Simulation summary

Task: estimate the optB86b-vdW result for hexagonal NbSeBr [P63mc].
Answer: ΔHf -0.94 eV/atom

Task: estimate the r2SCAN result for tetragonal intermetallic MoZnAl2 [I4/mmm].
Answer: ΔHf -0.25 eV/atom